First-principles data

r2SCAN gives Pd2GeSi [P4/mmm] a formation energy of -0.22 eV/atom.
SCAN predicts that GeSiC2 [P-4m2] (remark: doubtful: it includes the strain energy of another functional's geometry) has a formation energy of 0.04 eV/atom.
PBEsol predicts that CaMg2SbAs [P-3m1] (2 + 2 superlattice) has a formation energy of -0.81 eV/atom.
r2SCAN predicts that ZrSiC2 [P3m1] has a formation energy of -0.14 eV/atom.
PBEsol predicts that CdZn3S4 [Cm] has a formation energy of -0.74 eV/atom.
PBEsol gives NbAs2 (niobium diarsenide) [C2/m] a formation energy of -0.59 eV/atom.
PBE gives Ti2VC3 [I4/mmm] (remark: doubtful: it includes the strain energy of another functional's geometry) a formation energy of -0.72 eV/atom.
PBEsol predicts that Ta2MoN3 [P-6m2] has a formation energy of -1.05 eV/atom.
PBEsol gives A15 V3Pt [Pm-3n] a formation energy of -0.45 eV/atom.
PBEsol gives Ti2CuAl [I4/mmm] a formation energy of -0.26 eV/atom.
PET-OMat-S (machine-learned potential) predicts that NbVC [P3m1] has a formation energy of -0.45 eV/atom.
r2SCAN+SOC gives TaNbP2 [P4/mmm] a formation energy of -0.59 eV/atom.
r2SCAN predicts that WMoC [R3m] has a formation energy of -0.05 eV/atom.
LDA predicts that Heusler ScPd2Al [Fm-3m] has a formation energy of -0.98 eV/atom.
PBEsol predicts that cubic cadmium selenide [F-43m] has a formation energy of -0.56 eV/atom. In the lab, CdSe (P63mc) shows a formation enthalpy of -144.8 kJ/mol.
PBE predicts that LuCdGe [P63mc] (remark: doubtful: it includes the strain energy of another functional's geometry) has a formation energy of -0.32 eV/atom.
r2SCAN+SOC predicts that RuIrGeSi [P4mm] has a formation energy of -0.26 eV/atom.
PET-OMat-S (machine-learned potential) predicts that AgCuAl [F-43m] has a formation energy of 0.10 eV/atom.
PBEsol predicts that Ni2AgIn [Fm-3m] has a formation energy of -0.01 eV/atom.
MACE-MPA-0 (machine-learned potential) gives WMoGe2Si2 [P4/mmm] a formation energy of -0.20 eV/atom.
LDA gives Cu3Sc2GaO6 [C2/m] (remark: doubtful: it includes the strain energy of another functional's geometry) a formation energy of -2.26 eV/atom.
r2SCAN predicts that HgAl2C2 [P-3m1] has a formation energy of 0.40 eV/atom.
PBEsol predicts that TaMoCO [P3m1] has a formation energy of -0.85 eV/atom.
PBEsol predicts that Li2CuPb [F-43m] has a formation energy of -0.22 eV/atom.
SevenNet-l3i5 (machine-learned potential) gives Zr2CN [P-6m2] a formation energy of -1.18 eV/atom.
SevenNet-l3i5 (machine-learned potential) gives delafossite CuAlO2 [R-3m] a formation energy of -2.08 eV/atom.
PBEsol gives TiNbMoAl5 [P4/mmm] a formation energy of -0.28 eV/atom.
r2SCAN predicts that VNbN2 [P-6m2] has a formation energy of -1.22 eV/atom.
SCAN gives LuAsO3 [R-3c] (remark: doubtful: it includes the strain energy of another functional's geometry) a formation energy of -2.20 eV/atom.
PET-OMAD-S (machine-learned potential) predicts that GaAl2P2As [I-4m2] has a formation energy of -0.46 eV/atom.
PET-OMAD-S (machine-learned potential) predicts that TiMoN [I-4m2] has a formation energy of -0.98 eV/atom.
PBE predicts that YNi2B2C [I4/mmm] has a formation energy of -0.55 eV/atom.